At the HSE06-D3(BJ)//r2SCAN+rVV10 level, the etch step (*Ge)(*GeH)Ge(OH)2 + HF(g) → (*Ge)GeF(OH)2 + *GeH2 (HF breaking the Ge-Ge chain bond; once the site has reacted with 1 H2O) on Ge(110):H (1 H per top Ge) (1.36 nm² cell) (remark: r2SCAN+rVV10 missed its lab check on barriers; a higher saddle may lie on the way) shows an activation barrier (from the adsorbed state) of 1.94 eV, a transition-state energy (relative to the separated reactants) of 1.36 eV and a reverse barrier of 0.97 eV.

According to r2SCAN+rVV10, anatase TiO2 with 1 Y for Ti and 1 Sb for Ti in 16 formula units (lowest arrangement found, stress-free, space group C2) (remark: not checked against measurements) has a share of O in the valence band edge of 0.96 and a share of Ti in the conduction band edge of 0.97.

At the HSE06 ΔSCF on r2SCAN+rVV10 geometries level, an O atom (in O2Ru; bonded to Ru, and to Si of the surface) of reacted RuO4 (split into O2Ru (on Si) and 2 × O (on Si)) on Si(100)-(2×1):F with F–Si–Si–F dimers (coverage 0.85 per nm²) (remark: not checked against measurements; other products may be lower; less sure, as electrons probably drifted into a level that the hole pulls down) shows a core-level O 1s binding-energy shift (relative to O bonded to Ru in gaseous RuO4) of -2.27 eV.

At the HSE06 ΔSCF on r2SCAN+rVV10 geometries level, a C atom (in C6H18HfN3; bonded to 3 H and N; one of 6 alike) of the adsorbed product of the step Hf(NMe2)4 → Hf(NMe2)3* + NMe2* on bare GaN(10-10) surface (coverage 1.01 per nm²) (remark: not checked against measurements; the product may have lower forms) shows a core-level C 1s binding-energy shift (relative to C bonded to 3 H and N in gaseous Hf(NMe2)4, a mean over 8 such atoms) of 0.41 eV.

At the r2SCAN+rVV10 level, a loss peak (mostly the bend of CH bonded to two C and Ru) in the infrared difference spectrum (after less before, reacting groups only, field normal to the surface, 20 cm-1 line width) of the step O-H* + O-Ru(C5H5)* → (O)2Ru* + CpH (earlier: RuCp2 binds at O-H and loses Cp as CpH) on a-SiO2 terminated by OH at an areal density of 4.1 nm⁻² (1.5 nm² cell) (remark: not checked against measurements; one small patch, and a learned potential made the glass; the product may have lower forms) shows an infrared intensity lost (per cell, as that of one line of the same height) of 1.1 km/mol.

At the PW6B95-D3(BJ)//ωB97X-D3(BJ) level, the gas-phase oxygen transfer NbCp(CO)3 + N2O → NbOCp(CO)3 + N2 (remark: the same calculation in ωB97M-V missed its lab check on transition metals' reaction enthalpies) shows a reaction enthalpy at 298 K of -336.8 kJ/mol.

According to PBEsol ΔSCF on HSE06 geometries, an N atom (bonded to 1 Si at 1.70 Å and 3 Ga at 2.03 to 2.08 Å; bonded to the added Si; 1.3 Å into the GaN from the interface at the Ga face (0001) of GaN) at a Ga dangling bond (backed by three N) with Si in place of the Ga (charge +2; 1.3 Å into the GaN from the interface at the Ga face (0001) of GaN) in a stack of SiO2/GaN (polar faces) (remark: atoms' shifts narrowly missed their lab check; one small model of the interface) has a core-level N 1s binding-energy shift (relative to the mean line inside the GaN without the defect) of 1.30 eV, an initial-state part of the N 1s shift (relative to the mean line inside the GaN without the defect) of 1.17 eV and a final-state (screening) part of the N 1s shift (relative to the mean line inside the GaN without the defect) of 0.13 eV.

At the r2SCAN meta-GGA level, an O atom (bonded to 2 In and 1 Ga; 2.94 Å from the defect) at an O vacancy holding one H (charge -1; as H on metal; the missing O was bonded to 3 In and 1 Ga; nearest metals Ga at 1.6 Å, In at 1.8 Å, In at 2.3 Å, In at 2.7 Å and In at 3.4 Å) in amorphous In-Ga-Zn-O (In:Ga:Zn = 3:1:1) (remark: not checked against measurements; a learned potential made the glass; metals trap two of the electrons, and in HSE06 such forms are almost never as stable as charge +1; without the cell's charged background, about 0.2 eV higher per unit of positive charge; with the core hole its sign may differ) shows an initial-state O 1s binding-energy shift (relative to its element's mean in the defect-free film) of -0.20 eV and an initial-state O 1s binding-energy shift (relative to the same atom without the defect) of -0.11 eV.

According to r2SCAN+rVV10, polar orthorhombic (Pca21) ZrO2 with La on 6.25% of the cation sites and compensating vacancies on 1.56% of the O sites (clamped to the polar phase's (001) plane at +3% biaxial strain, in its own lowest orientation, one quasi-random Zr30La2O63 cell) has a mean Bader charge of La of 2.15 e, a mean Bader charge of Zr of 2.68 e and a mean Bader charge of O of -1.35 e.

At the DFT-LDA level, an anatase TiO2 supercell of 16 formula units with 1 Gd and 1 Ta substituting for Ti (lowest arrangement found, stress-free, space group P1, the ideal anatase cell's axes a ≤ b, single domain at 0 K and fixed strain) (remark: the same calculation in r2SCAN+rVV10 missed its lab check; a very soft mode makes the permittivity uncertain along one axis; the cell is polar, so this may be a frozen ferroelectric's response) shows a lowest principal static permittivity of 25.9, a middle principal static permittivity of 47.8 and a highest principal static permittivity of 94.1.

According to HISS, Mg on Zn's site next to N on O's site in InGaZnO4 [P2/m] (with its cations ordered, on the O site with 2 Ga + 2 Zn neighbours at a mean 2.03 Å, net spin 1 μB at charge +2 and 0 μB at charge +1, in a metastable form at charge +2) (remark: one charge is never the lowest (negative U); the pair isn't bound at some charges; such values missed their lab check) has a relaxation energy (charge +2, from the geometry of charge +1) of 1.57 eV, a Huang Rhys factor (charge +2, from the geometry of charge +1) of 41, an effective phonon energy (charge +2, along the +2/+1 configuration coordinate) of 35 meV, a relaxation energy (charge +1, from the geometry of charge +2) of 1.68 eV, a Huang Rhys factor (charge +1, from the geometry of charge +2) of 40 and an effective phonon energy (charge +1, along the +2/+1 configuration coordinate) of 39 meV.

At the HSE06 hybrid DFT level, the Zr-vacancy pair (ZrGa–VGa) in beta-gallium oxide (on the Ga site with 4 O neighbours at a mean 1.84 Å and the Ga site with 4 O neighbours at a mean 1.84 Å, net spin 2 μB at charge 0 and 1 μB at charge -1) (remark: it has rearranged away from the named sites; one charge is never the lowest (negative U)) shows a mass-weighted displacement ΔQ between the charge states (0/-1) of 2.71 amu^½ Å and a largest displacement of an atom between the charge states (0/-1) of 0.21 Å.

According to r2SCAN on HSE06 geometries, Ga on As's site next to a vacancy of As in zinc-blende GaAs [F-43m] (charge +2, spin 1/2, about Cs symmetry, nucleus: Ga with 3 As at 2.43 to 2.47 Å and 1 Ga at 2.46 Å, 2.46 Å from the atom with the most spin, mean of 2 alike) (remark: probably depends on the cell's size; the isotropic part lacks core polarization; in a test radical the isotropic part was over 25% off the all-electron value) has an isotropic ⁶⁹Ga hyperfine coupling a of 231 MHz and an axial ⁶⁹Ga hyperfine coupling b (A∥ = a + 2b) of 41.2 MHz.

According to HSE06 hybrid DFT, cation–anion codoped Pca2₁ ZrO2 (Al on 6.25% of cation sites, Cl on 3.12% of anion sites) (stress-free, one quasi-random Zr30Al2O62Cl2 cell, single domain, axis 1 the long one and 3 along the polarization as counted from fluorite) (remark: not checked against measurements) has a piezoelectric constant e33 of -1.87 C/m², a piezoelectric constant e31 of -3.12 C/m², a piezoelectric constant e32 of -2.30 C/m², a piezoelectric constant e15 of -0.55 C/m² and a piezoelectric constant e24 of 0.36 C/m².

According to HSE06-D3(BJ)//r2SCAN+rVV10, the etch step (*GeF)(*Si)2SiF + F(g) → (*Si)2SiF2 + *GeF• (F• breaking the Si-Ge dimer bond, from the Si side) on Si0.5Ge0.5(100)-(2×1) slab with every dimer atom bonded to a single F (at a site where one Si atom starts bonded to F at 1.59, Si at 2.35, Si at 2.36, Ge at 2.47 Å, 1.22 nm² cell) (remark: not checked against measurements; one random arrangement of the alloy) has a reaction energy (from the separated reactants to the product) of -4.25 eV.

According to ωB97M-V/C-PCM//B3LYP-D4, HF-induced Ge-Ge bond breaking in GeH2(GeH3)-GeH3 (a germanium cluster model) in water (4 further explicit waters, etchant at 1 mol/L, direct path with no adduct) (remark: this method missed its lab check; the change with temperature is unreliable; a structure keeps a stray imaginary mode; ωB97M-V's barriers for Ge and SiGe are far above those from measured etch rates) has a log10 of the Eyring rate per bond in s⁻¹ (80 °C, 1 mol/L of etchant) of -12.4.